{"compound": "low-density a-InGaZnO4 (ρ = 4.75 g/cm³)", "system": "O atom (bonded to 1 In, 1 Ga and 1 Zn; 3.76 Å from the defect) at an O vacancy holding one H (charge -1; as H on metal; the missing O was bonded to 3 In; nearest metals In at 2.0 Å, In at 2.6 Å, In at 2.9 Å, Zn at 3.1 Å and In at 3.6 Å)", "method": "DFT-r2SCAN", "remark": "such values missed their lab check; a learned potential made the glass; metals trap two of the electrons, and in HSE06 such forms are almost never as stable as charge +1", "NQCC C_Q for ¹⁷O [MHz]": 5.02, "EFG asymmetry parameter η": 0.25}